interstitial H near the interface of HfO2 on GaAs(110), 5.4 Å into the amorphous HfO2 from interface 1, the upper (110) face of GaAs against HfO2, bonded to 1 O at charge +1, bonded to 2 Hf at charge -1 | DFT-r2SCAN (remark: one site in one model; shallow levels aren't counted) | stable charge state for EF from EV to EC in GaAs: -1 e